RbBC$_{4}$N$_{4}$ in #88, $\mathrm{Ge_{B}}$ defect, 1 in every 4 substituted by DFT (r2SCAN) (remark: doubtful: the cell's symmetry or starting geometry may have kept it from a lower structure) → substitution energy E$_{sub}$ 4.54 eV
In$_{2}$AlNP$_{2}$ in #1, $\mathrm{C_{N}}$ defect (next to 4 In), 1 in every 4 substituted by DFT (r2SCAN) → substitution energy E$_{sub}$ 2.17 eV
Sc$_{2}$AsTe in #166, $\mathrm{Se_{Te}}$ defect, 1 in every 7 substituted by DFT-LDA (remark: doubtful: it includes the strain energy of another functional's geometry) → substitution energy E$_{sub}$ -0.78 eV
ScHf2NbO8 in C2, F substituting for O (4-fold site), 1 in 16 by DFT (PBEsol) → substitution energy E$_{sub}$ 0.32 eV
Sn3S4Se2 in P3m1, Sb substituting for Se (site 1 of 2), 1 in 14 by HSE06+D3(BJ) (remark: doubtful: it includes the strain energy of another functional's geometry) → substitution energy E$_{sub}$ 2.38 eV
Zr$_{2}$RhPt$_{3}$Si$_{4}$ in #115, $\mathrm{W_{Zr}}$ defect, 1 in every 8 substituted by r2SCAN+SOC (remark: doubtful: it includes the strain energy of another functional's geometry) → substitution energy E$_{sub}$ 4.29 eV
La$_{2}$Cu$_{2}$O$_{5}$ in #55, $\mathrm{Lu_{La}}$ defect, 1 in every 8 substituted by DFT (r2SCAN) → substitution energy E$_{sub}$ 0.46 eV
h-YInO$_{3}$, $\mathrm{Si_{In}}$ defect, 1 in every 6 substituted by vdW-DF2 → substitution energy E$_{sub}$ -1.59 eV
NaInTiF$_{6}$ in #149, $\mathrm{Cl_{F}}$ defect, 1 in every 18 substituted by DFT (r2SCAN) → substitution energy E$_{sub}$ 2.18 eV
cubic Laves phase NbCo$_{2}$, vanadium substitutional on Co, 1 in every 16 substituted by DFT (r2SCAN) → substitution energy E$_{sub}$ -0.69 eV
LaRhAl$_{5}$ in #123, $\mathrm{Hg_{Al}}$ defect (3-fold site), 1 in every 20 substituted by r2SCAN+SOC (remark: doubtful) → substitution energy E$_{sub}$ 0.71 eV
ThRh$_{2}$B$_{2}$C in #139, $\mathrm{N_{B}}$ defect, 1 in every 10 substituted by DFT (PBEsol) → substitution energy E$_{sub}$ 2.13 eV
ScHfPd$_{4}$Si$_{2}$ in #38, $\mathrm{In_{Si}}$ defect (next to 6 Pd and 3 Sc), 1 in every 8 substituted by PET-OMat-S (machine-learned potential) → substitution energy E$_{sub}$ 1.25 eV
Ca$_{2}$Cu$_{4}$AlGe$_{3}$ in #21, $\mathrm{Ag_{Cu}}$ defect (site 3 of 3), 1 in every 12 substituted by PET-OMat-S (machine-learned potential) → substitution energy E$_{sub}$ 0.36 eV
W$_{2}$Ru$_{3}$Ir$_{3}$ in #187, $\mathrm{Mo_{W}}$ defect (site 1 of 2), 1 in every 6 substituted by MACE-MPA-0 (machine-learned potential) → substitution energy E$_{sub}$ 0.21 eV
MgAg2SnTe4 in I-4, Si substituting for Sn, 1 in 5 by DFT (r2SCAN) → substitution energy E$_{sub}$ 0.40 eV
PtCu3Al3 in R3m, Hg substituting for Al (next to 9 Al and 3 Pt), 1 in 12 by PET-MAD-S 1.6 (machine-learned potential) → substitution energy E$_{sub}$ 1.52 eV
Cd2Zn3S2Se3 in Imm2, Sb substituting for Zn (next to 2 S and 2 Se), 1 in 9 by PET-OMat-S (machine-learned potential) → substitution energy E$_{sub}$ 2.54 eV
In$_{3}$Ga$_{3}$As$_{4}$Sb$_{2}$ in #25, $\mathrm{Sn_{Sb}}$ defect (next to 4 In), 1 in every 4 substituted by MS-PBEl (remark: doubtful: it includes the strain energy of another functional's geometry) → substitution energy E$_{sub}$ 0.49 eV
Ti$_{5}$Se$_{4}$ in #87, $\mathrm{Cd_{Ti}}$ defect (7-fold site), 1 in every 15 substituted by PET-OMAD-S (machine-learned potential) → substitution energy E$_{sub}$ 2.65 eV
rock-salt MgSe in #225, $\mathrm{Hf_{Mg}}$ defect, 1 in every 16 substituted by DFT (r2SCAN) → substitution energy E$_{sub}$ 2.47 eV
CaPtGe in P31m, As substituting for Ge, 1 in 9 by hybrid DFT (HSE06) → substitution energy E$_{sub}$ -0.24 eV
Mg$_{2}$SnZnO$_{4}$ in #25, $\mathrm{Cu_{Zn}}$ defect, 1 in every 4 substituted by PET-OMat-S+D3(BJ) (machine-learned potential) → substitution energy E$_{sub}$ 1.94 eV
chalcopyrite AgAlS$_{2}$ in #122, $\mathrm{Re_{Ag}}$ defect, 1 in every 8 substituted by SevenNet-0 (machine-learned potential) → substitution energy E$_{sub}$ 2.85 eV